Crystal & System & Method & Remark & min E$_{seg}$ vs. substitutional solute in bulk Mo (E$_{seg}$ < 0: segregation favored) [eV] \\
\hline
Ru at the Σ11 (332)[1-10] symmetric tilt grain boundary in bcc Mo & one solute atom per 0.93 nm² & r²SCAN & this method missed its lab check & -1.33 \\